Calculations on Na4MoO2N2 (space group P-1) with DFT-r2SCAN yield a bulk modulus K of 54 GPa.
Calculations on K2MnF6 (space group Fm-3m) with r2SCAN+U yield a bulk modulus K of 24 GPa.
Calculations on Ni6GaSn (space group P-6m2) with DFT-r2SCAN yield a bulk modulus K of 191 GPa.
Experiment gives Sb2S3 (Pnma) a bulk modulus of 26.9 GPa. With r2SCAN+rVV10, we obtain for Sb2S3 (space group R-3m) a bulk modulus K of 37 GPa.
Experiment gives Ni(OH)2 (P-3m1) a bulk modulus of 88 GPa. With r2SCAN+U+rVV10, we obtain for β-Ni(OH)2 a bulk modulus K of 73 GPa.
Calculations on 211 MAX phase Hf2AlC with DFT-r2SCAN yield a bulk modulus K of 145 GPa.
With r2SCAN+rVV10, we obtain for C8H16CuN8Ni (space group P-1) a bulk modulus K of 15 GPa.
With r2SCAN+rVV10, we obtain for Zr3VS8 (space group R-3m) a bulk modulus K of 37 GPa.
Calculations on C21H44LiN3Si2 (space group P1) with r2SCAN+rVV10 yield a bulk modulus K of 9 GPa.
With DFT-r2SCAN, we obtain for the Sc-Pd-Al compound Sc3Pd2Al4 (space group C2/m) a bulk modulus K of 104 GPa.
With DFT-r2SCAN, we obtain for the Zr-Ta-Pt compound ZrTaPt4 (space group C2/m) a bulk modulus K of 227 GPa.
Calculations on lanthanum rhodium silicide (La2Rh3Si) (space group R-3m) with DFT-r2SCAN yield a bulk modulus K of 134 GPa.